Computed values

compound & space group & case & method & remark & result & measured \\
\hline
polar orthorhombic (Pca2_1) Hf$_{0.5}$Zr$_{0.5}$O$_2$, Gd on 6.25% of cation sites, Ce on 3.12% of cation sites, compensating O vacancies on 1.56% of O sites & - & stress-free, one quasi-random Zr15Hf14Gd2CeO63 cell & LDA & not checked against measurements & direction-averaged optical permittivity 5.36 & - \\
monoclinic IGZO & P2/m, No. 10 & Li incorporated on the Zn sublattice (Li$_{\mathrm{Zn}}$), Ga and Zn ordered in rows, charge 0, spin 1/2, about C1 symmetry, nucleus: O with 1 Li at 1.95 Å and 3 In at 2.13 to 2.14 Å, 2.84 Å from the atom with the most spin & HSE06 & - & oxygen-17 hyperfine interaction tensor eigenvalue closest to zero -0.06 MHz; ¹⁷O principal hyperfine coupling constant (middle by magnitude) 0.20 MHz; largest-magnitude principal value of the ¹⁷O hyperfine tensor -18.3 MHz; core spin-polarisation contribution to A$_{iso}$(¹⁷O) 4.94 MHz & - \\
formation of Rh(CO)$_2$ and SiH$_3$Cl from RhCl(CO)$_2$ and SiH$_3$ via gas-phase abstraction & - & - & ωB97M-V//ωB97X-D3(BJ) & this method missed its lab check on activation energies; the saddle lies below the separated products & 298 K activation enthalpy for the doublet channel measured from the separated-reactant asymptote -148.0 kJ/mol & - \\
Mo(cyclo[CCHCHCHCHCH])(C6H6) adsorbed on Si-terminated Mo5Si3(110) & - & - & optB88-vdW//rev-vdW-DF2 & the same calculation in rev-vdW-DF2 missed its lab check & formation energy referenced to solid Mo and gas-phase CH$_4$ and H$_2$ 11.52 eV & - \\
Ir(111)-(2×2) with 0.25 ML of O in fcc sites & - & B atom (bonded to O and 3 Ir of the surface) of reacted BH3 (split into B (on Ir and O), 2 × H (on Ir) and OH (with O from the slab, with no bond to the surface)), coverage 0.98 per nm² & PBEsol ΔSCF on r²SCAN+rVV10 geometries & not checked against measurements; other products may be lower & B 1s binding energy shift relative to B bonded to 3 H in gas-phase BH$_3$, with the work function of the adsorbate-free surface added -2.42 eV & - \\
clean Mo(110) & - & ordered monolayer of the thiol C10H5F17S (R-SH → RS* + ½ H2, R = 1H,1H,2H,2H-perfluorodecyl), 3.58 molecules per nm², 1 per cell & r²SCAN+rVV10 on rev-vdW-DF2 geometries & not checked against measurements & reaction energy per molecule relative to the uncoated surface and gas-phase molecules (negative = favorable) -3.38 eV; Φ$_{bare}$ 4.76 eV & - \\
Ni_6 adsorbed on the (2×2) O(hcp)/Ru(0001) surface at 0.25 ML O coverage & - & lowest flat-lying form & r²SCAN+rVV10 & the program warned about an electronic state; the slab's magnetism may be an artefact & min. d(Ni–Ni), intracluster 2.39 Å; nearest-neighbor distance to a surface O atom 1.98 Å; Bader charge transfer from the cluster to the support (positive when the cluster loses electrons) 0.88 e; total Hirshfeld spin moment of the cluster 4.2 μ_B; cluster adhesion energy referenced to the unrelaxed gas-phase cluster in its supported shape (positive means bound) 12.23 eV & - \\
amorphous In-Ga-Zn-O (In:Ga:Zn = 1:1:2) & - & In atom (neighbours O at 2.03, 2.05, 2.14, 2.16 and 2.62 Å; nearest metal Zn at 3.12 Å; 4.28 Å from the defect) at an O vacancy (charge +1; the missing O was bonded to 2 Ga and 1 Zn; nearest metals Ga at 1.9 Å, Zn at 2.6 Å, Ga at 2.9 Å, Zn at 3.1 Å and Zn at 3.2 Å) & HSE06 on r²SCAN geometries & a learned potential made the glass; this form is never the stable one in HSE06 & N$_s$↑ − N$_s$↓ in the atom's PAW sphere 0.002 electrons; p-orbital spin population in the atom's PAW sphere 0.001 electrons; d-projected spin population within the atomic PAW sphere 0.000 electrons & - \\
insertion reaction SiH(CH$_3$)$_3$ + SiH$_2$ → CH$_3$SiH$_2$SiH(CH$_3$)CH$_3$ in the gas phase & - & - & PW6B95-D3(BJ)//ωB97X-D3(BJ) & the same calculation in ωB97M-V missed its lab check on activation energies & H(TS) − H(separated reactants) at 298 K on the singlet (S = 0) surface 25.5 kJ/mol & - \\
cubic barium platinum arsenide BaPtAs & P2$_1$3, No. 198 & - & r2SCAN & without dispersion, so weakly bound layers or chains may lie too far apart & lattice parameter along the a axis 6.763 Å & a = 6.716 Å (SrSi2-type derivative) \\
CrB-type ScSi & Cmcm & (111) top surface, current in that plane and perpendicular to [1-10], single crystal with fully diffuse surfaces & r²SCAN + a Boltzmann size-effect model & not checked against measurements; its bulk resistivity comes from a calculation that missed its lab check & resistivity at 295 K for a film thickness of 5 nm 52.6 μΩ cm; resistivity at 295 K for a film thickness of 10 nm 40.5 μΩ cm; resistivity at 295 K for a film thickness of 20 nm 33.8 μΩ cm & - \\
intermediate in the aqueous oxidation of the Si-Si bond of SiH-Si at a corner of a ten-atom cage cut from silicon and capped with H, as on a (111) face (a cluster model of silicon) by HO2⁻ & - & 3 further explicit waters, etchant at 1 mol/L, multistep oxidation; at this point: with the bond whole & ωB97M-V/SMD//B3LYP-D4 & - & Si–Si(leaving group) Wiberg bond index 0.91; IAO net charge q(Si) of the central atom -0.01 e; q$_{IAO}$(leaving Si) 0.58 e & - \\
short-circuited Rh(001)/PbTiO$_3$(001)/Rh(001) capacitor with a tetragonal P4mm film & - & 17 cation planes thick, ending in PbO, fcc Rh strained to fit the film, abrupt single-domain model, planes counted from the interface that the polarization points away from & r²SCAN+rVV10 & not checked against measurements & layer-projected DOS at the Fermi energy, cation layer 7 1.6e-05 per eV per cation; layer-projected DOS at the Fermi energy, cation layer 8 2.7e-06 per eV per cation; layer-projected DOS at the Fermi energy, cation layer 9 1.5e-06 per eV per cation; layer-projected DOS at the Fermi energy, cation layer 10 2.7e-06 per eV per cation; layer-projected DOS at the Fermi energy, cation layer 11 3.2e-06 per eV per cation; layer-projected DOS at the Fermi energy, cation layer 12 5.4e-05 per eV per cation & - \\
F on O's site in amorphous In-Ga oxide (In:Ga = 1:5) & - & at an O site originally bonded to Ga at 1.85 Å, Ga at 1.90 Å, Ga at 1.91 Å & HISS & a learned potential made the glass; not checked against measurements; one site in one model & reaction energy E$_r$ for occupying the vacant O site from ½F$_2$ (charge state going from 0 to +1, electron chemical potential at the CBM, negative if downhill) -3.64 eV; reaction energy E$_r$ for occupying the vacant O site from ½F$_2$ (charge state going from +2 to +1, electron chemical potential at the CBM, negative if downhill) -4.99 eV & - \\
Ru(C2H5)F4* + H* -> RuF4* + C2H6* step on the Al-terminated RuAl(100) slab & - & - & rev-vdW-DF2 & the saddle is only one stage's, and another may be higher; a much lower path may exist; DFT didn't follow the whole path & breaking Ru-C bond distance at the TS 2.25 Å; d$_{TS}$(C-H), forming bond 1.53 Å; modulus of the imaginary harmonic frequency of the transition structure on a rigid slab 425 cm-1; net Bader charge on the adsorbate in the activated complex -2.49 e; ZPE difference between transition state and initial state 0.04 eV & - \\
non-crystalline Si$_3$N$_4$ with 4.3 surface NH$_2$ and 4.3 surface NH per square nanometer & - & reaction N-H* + SiHCl3 → N-SiHCl2* + HCl, 1.16 nm² cell & r²SCAN+rVV10 & this method missed its lab check on barriers; its edge-sharing tetrahedra may be unusually reactive; one patch of a glass that a learned potential made; the slab has a lower form & TS energy relative to separated reactants -0.39 eV & - \\